optB88-vdW//rev-vdW-DF2 gives the reaction Si2H6* → SiH3SiH2* + H* on Ru(10-15) precovered with 8.9 O per nm² (1.35 nm² cell) (remark: not checked against measurements; it may split as it lands; the layer rearranges into a higher form than its reference, and a lower one may exist; an adsorbate has partly split; an adsorbed state may be short-lived; the search may have missed a lower arrangement of the layer) a reaction energy (each species adsorbed separately) of -0.94 eV.
optB88-vdW//rev-vdW-DF2 gives CH3CNCH* → CH2CNCH* + H* on Co/Si-terminated CoSi2(110) (remark: not checked against measurements) a reaction energy (each species adsorbed separately) of 0.33 eV.